Computed values

| crystal | space group | case | functional | remark | result | lab value |
|---|---|---|---|---|---|---|
| USn | No. 141 | - | hybrid DFT (HSE06) | doubtful: it relaxed to a cell whose proportions differ from the given one's by over 8% | near-Fermi-level density of states (DOS, window half-width ≈ 0.2 eV) 0.620 states/eV per atom; spin polarization near EF 19.16 %; highest spin moment of any atom 2.765 μB | - |
| MgHf4N5 | No. 71 | - | hybrid DFT (HSE06) | - | near-Fermi-level density of states (DOS, window half-width ≈ 0.2 eV) 0.178 states/eV per atom | - |
| Au7Co | No. 225 | - | HSE03 | not the ground state | near-Fermi-level density of states (DOS, window half-width ≈ 0.2 eV) 0.282 states/eV per atom; spin polarization near EF -0.67 %; C11 166.4 GPa; C12 132.6 GPa; C44 43.43 GPa; highest spin moment of any atom 2.122 μB | - |
| LaInH6 | No. 166 | on the lattice of LaRhH6 | r²SCAN+rVV10 | - | near-Fermi-level density of states (DOS, window half-width ≈ 0.2 eV) 0.071 states/eV per atom | - |
| A15 trivanadium silicide | - | +2.25% shear strain between [110] and [001] | TM | doubtful: the cell may not be fully relaxed | near-Fermi-level density of states (DOS, window half-width ≈ 0.2 eV) 1.449 states/eV per atom; energy relative to the unstrained structure 1.607 meV atom⁻¹; shear stress component 1.289 GPa | - |
| CuTi2Sb3 | No. 115 | +5.4% shear strain between [100] and [001] | mBEEF | - | near-Fermi-level density of states (DOS, window half-width ≈ 0.2 eV) 0.715 states/eV per atom | - |
| FeSi2 | Fm-3m | +3% shear strain between [110] and [001] | DFT (PBEsol) | - | near-Fermi-level density of states (DOS, window half-width ≈ 0.2 eV) 0.863 states/eV per atom; average vF 4.051 10⁵ m/s; energy relative to the unstrained structure 1.383 meV atom⁻¹; shear stress component 1.162 GPa | - |
| Ti3Ga | No. 139 | +3% biaxial strain in the (001) plane | DFT (r2SCAN) | - | near-Fermi-level density of states (DOS, window half-width ≈ 0.2 eV) 0.901 states/eV per atom; average vF 2.410 10⁵ m/s; energy relative to the unstrained structure 17.08 meV atom⁻¹; average in-plane stress (σxx + σyy)/2 (tensile > 0) 5.706 GPa | - |
| LaLi5 | F-43m | - | BEEF-vdW | doubtful: the average over energy may be far from the value at the Fermi level itself, and can even change the other way | near-Fermi-level density of states (DOS, window half-width ≈ 0.2 eV) 0.687 states/eV per atom | - |
| CoNiAg2 | P-6m2 | - | DFT (r2SCAN) | - | near-Fermi-level density of states (DOS, window half-width ≈ 0.2 eV) 0.710 states/eV per atom; spin polarization near EF -58.03 %; highest spin moment of any atom 1.976 μB | - |
| TiMn2Te6 | C2/m | +4.5% shear strain between [010] and [001] | TM | - | near-Fermi-level density of states (DOS, window half-width ≈ 0.2 eV) 0.492 states/eV per atom; spin polarization near EF -32.72 %; highest spin moment of any atom 2.829 μB | - |
| Mn5Ni | Amm2 | - | r²SCAN-L | - | near-Fermi-level density of states (DOS, window half-width ≈ 0.2 eV) 1.328 states/eV per atom | - |
| Pb6Si3C | No. 119 | - | DFT (PBEsol) | doubtful | near-Fermi-level density of states (DOS, window half-width ≈ 0.2 eV) 0.455 states/eV per atom | - |
| GdMnRuGe2 | No. 119 | +3% biaxial strain in the (001) plane | DFT (PBEsol) | - | near-Fermi-level density of states (DOS, window half-width ≈ 0.2 eV) 0.396 states/eV per atom; spin polarization near EF -23.33 %; highest spin moment of any atom 6.820 μB; energy relative to the unstrained structure 18.76 meV atom⁻¹; average in-plane stress (σxx + σyy)/2 (tensile > 0) 5.700 GPa | - |
| S | Pm-3m | at 1.5 GPa | DFT (PBEsol) | - | near-Fermi-level density of states (DOS, window half-width ≈ 0.2 eV) 0.440 states/eV per atom; shear modulus (VRH average) 18.74 GPa; VRH-averaged elastic modulus E 53.04 GPa; C11 159.0 GPa; C12 76.34 GPa; C44 10.33 GPa | S (Fddd) at ambient pressure: Young's modulus = 19.5 GPa; S (orthorhombic, Fddd) at ambient pressure: shear modulus = 5.3 GPa (single crystal, 298 K, isotropic average) |
| C49 titanium disilicide | No. 63 | - | r²SCAN+rVV10 | - | near-Fermi-level density of states (DOS, window half-width ≈ 0.2 eV) 0.247 states/eV per atom | - |